1. Na₂BiInS₄ (P2/m, No. 10): r²SCAN lowest q = 0 optical phonon frequency ν_opt (minus sign if imaginary) 63.73 1/cm
2. NaICl2 (C2/c): HSE06 lowest q = 0 optical phonon frequency ν_opt (minus sign if imaginary) 31.56 1/cm
3. Z-phase TaCrN, +1.5% biaxial strain in the (001) plane, other dimensions held: r²SCAN lowest q = 0 optical phonon frequency ν_opt (minus sign if imaginary) 107.0 1/cm
4. CsRbK₂CuAs₂ (R3m, No. 160): r²SCAN lowest q = 0 optical phonon frequency ν_opt (minus sign if imaginary) 32.61 1/cm
5. ellisite (Tl3AsS3) (R3m): r²SCAN lowest q = 0 optical phonon frequency ν_opt (minus sign if imaginary) 27.51 1/cm, direction-averaged lattice contribution to the thermal conductivity at 300 K 0.298 W m-1 K-1, lattice thermal conductivity perpendicular to the c axis at 300 K 0.299 W m-1 K-1, phonon thermal conductivity along the c-axis at 300 K 0.294 W m-1 K-1, mean phonon thermal conductivity κph at 300 K, excluding phonon-isotope scattering 0.297 W m-1 K-1
6. Ta5Nb (Cmmm): PET-OMat-S (machine-learned potential) lowest q = 0 optical phonon frequency ν_opt (minus sign if imaginary) 74.16 1/cm
7. GaTaO4 (I41md): PBEsol lowest q = 0 optical phonon frequency ν_opt (minus sign if imaginary) 76.85 1/cm, average ε∞ 5.190, direction-averaged lattice contribution to the thermal conductivity at 300 K 6.710 W m-1 K-1, lattice thermal conductivity perpendicular to the c axis at 300 K 6.711 W m-1 K-1, phonon thermal conductivity along the c-axis at 300 K 6.706 W m-1 K-1, mean phonon thermal conductivity κph at 300 K, excluding phonon-isotope scattering 6.718 W m-1 K-1
8. CuAl (Pm-3m, No. 221), +0.8% biaxial strain in the (001) plane: LDA (remark: doubtful: the k-mesh, or the interpolation on it, may be too coarse) lowest q = 0 optical phonon frequency ν_opt (minus sign if imaginary) 259.6 1/cm
9. Pt₈Ag (I4/mmm, No. 139), on the lattice of Pt8Cu: EAM (force field) lowest q = 0 optical phonon frequency ν_opt (minus sign if imaginary) 90.46 1/cm
10. Cu₂ZnSiS₂Se₂ (Fmm2, No. 42), at 6 GPa: HSE06 lowest q = 0 optical phonon frequency ν_opt (minus sign if imaginary) 64.93 1/cm
11. cubic HfO₂ (Fm-3m, No. 225): PET-OMat-S (machine-learned potential) lowest q = 0 optical phonon frequency ν_opt (minus sign if imaginary) 235.1 1/cm
12. TaW6 (R-3m): GFN1-xTB (tight binding) lowest q = 0 optical phonon frequency ν_opt (minus sign if imaginary) 126.4 1/cm
13. PdPtNi₂GeSi (P4mm, No. 99), -2.4% uniaxial strain along [110]: PBEsol lowest q = 0 optical phonon frequency ν_opt (minus sign if imaginary) 89.82 1/cm
14. NaLaAuBi (F-43m, No. 216): PET-OMat-S (machine-learned potential) lowest q = 0 optical phonon frequency ν_opt (minus sign if imaginary) 44.41 1/cm
15. Ta₅Ge (Cmmm, No. 65): r²SCAN lowest q = 0 optical phonon frequency ν_opt (minus sign if imaginary) 53.37 1/cm
16. CrB (Cmcm, No. 63): PBEsol lowest q = 0 optical phonon frequency ν_opt (minus sign if imaginary) 285.6 1/cm
17. PdAl₂ (Fm-3m, No. 225), +3.6% biaxial strain in the (001) plane: MEAM (force field) lowest q = 0 optical phonon frequency ν_opt (minus sign if imaginary) 193.4 1/cm
18. cubic double perovskite Sr₂AlTaO₆, -1.2% uniaxial strain along [001]: HSE06 lowest q = 0 optical phonon frequency ν_opt (minus sign if imaginary) 22.66 1/cm
19. AgAlTe₂ (P4₂/m, No. 84): r²SCAN lowest q = 0 optical phonon frequency ν_opt (minus sign if imaginary) 24.69 1/cm
20. 2H-ScCuO2 (P63/mmc), at 5 GPa: r²SCAN lowest q = 0 optical phonon frequency ν_opt (minus sign if imaginary) 38.11 1/cm, direction-averaged lattice contribution to the thermal conductivity at 300 K 23.27 W m-1 K-1, lattice thermal conductivity perpendicular to the c axis at 300 K 21.14 W m-1 K-1, phonon thermal conductivity along the c-axis at 300 K 27.52 W m-1 K-1, mean phonon thermal conductivity κph at 300 K, excluding phonon-isotope scattering 23.79 W m-1 K-1
21. Ca₂LaTaO₆ (R-3, No. 148), +0.8% biaxial strain in the (0001) plane: PBEsol lowest q = 0 optical phonon frequency ν_opt (minus sign if imaginary) 117.4 1/cm, average ε∞ 4.433, static refractive index n(0) averaged over directions 2.106, birefringence Δn (ne − no) -0.012
22. Ti₂Al (P6₃/mmc, No. 194): rev-vdW-DF2 lowest q = 0 optical phonon frequency ν_opt (minus sign if imaginary) 122.4 1/cm
23. PbSn₄S₅ (R-3m, No. 166): BEEF-vdW lowest q = 0 optical phonon frequency ν_opt (minus sign if imaginary) -69.76 1/cm
24. PdAuIn2 (P4/mmm): PBEsol lowest q = 0 optical phonon frequency ν_opt (minus sign if imaginary) 59.11 1/cm
25. MgCaO₂ (R-3m, No. 166), -0.8% biaxial strain in the (0001) plane: r²SCAN lowest q = 0 optical phonon frequency ν_opt (minus sign if imaginary) 215.8 1/cm, average ε∞ 3.383, static refractive index n(0) averaged over directions 1.839, birefringence Δn (ne − no) 0.004
26. Ga₃Al₃P₂Sb₄ (P3m1, No. 156), -0.75% uniaxial strain along [11-20]: r²SCAN lowest q = 0 optical phonon frequency ν_opt (minus sign if imaginary) 32.80 1/cm
27. Y2O3 (Pbcn): PBEsol lowest q = 0 optical phonon frequency ν_opt (minus sign if imaginary) 95.22 1/cm, average ε∞ 4.370, static refractive index n(0) averaged over directions 2.090; vs experiment: Y2O3 (Ia-3): electronic permittivity 3.72 (square of refractive index), refractive index 1.87 (at 5000 nm)
28. InGa₃As₂Sb₂ (R3m, No. 160): PET-OMat-S (machine-learned potential) lowest q = 0 optical phonon frequency ν_opt (minus sign if imaginary) 22.56 1/cm
29. HfAu2In (Fm-3m): r²SCAN lowest q = 0 optical phonon frequency ν_opt (minus sign if imaginary) 84.03 1/cm, electron-phonon coupling strength λ 0.490, average distance an electron travels between collisions at 300 K 7.233 nm
30. In₂CoNiSb₂ (R3m, No. 160), +0.5% biaxial strain in the (10-10) plane: PBEsol lowest q = 0 optical phonon frequency ν_opt (minus sign if imaginary) 75.43 1/cm
31. Hf₄W (I4/m, No. 87): MACE-MPA-0 (machine-learned potential) lowest q = 0 optical phonon frequency ν_opt (minus sign if imaginary) 57.91 1/cm
32. CaCu₂Sn (R-3m, No. 166): PBEsol lowest q = 0 optical phonon frequency ν_opt (minus sign if imaginary) 45.11 1/cm, phonon-limited basal-plane resistivity at 300 K 14.30 μΩ·cm, phonon-limited electrical resistivity ρc at 300 K 46.87 μΩ·cm, electron-phonon coupling strength λ 0.367, average distance an electron travels between collisions at 300 K 10.14 nm